First-principles data

Compound & Case & Theory & Remark & Result \\
\hline
amorphous indium-zinc oxide (1:3 In:Zn) & Zn atom (bonded to 4 O; 3.47 Å from the defect) at interstitial H (charge +1; as a hydroxyl; nearest metals Zn at 2.3 Å, Zn at 2.4 Å, Zn at 2.5 Å, Zn at 2.8 Å and In at 3.3 Å) & LAK on r2SCAN geometries & such values missed their lab check; a learned potential made the glass; includes a lasting rearrangement of the glass & ⁶⁷Zn C_Q 26.3 MHz \\
a-SiO$_{2}$ with 4.1 surface OH sites per nm² & band of the rock of CH3 bonded to N (mixed with the rock of CH3 bonded to C; the higher in wavenumber of 2 such; 3 modes per cell) at the reacting site before the step O-H* + O-Hf(NEtMe)3* → (O)2Hf(NEtMe)2* + HNEtMe (earlier: Hf(NEtMe)4 binds at O-H and loses NEtMe as HNEtMe), A$_{cell}$ = 1.5 nm² & r2SCAN+rVV10 & one small patch, and a learned potential made the glass & fraction of the band's vibrational character from the assigned motion 39 % \\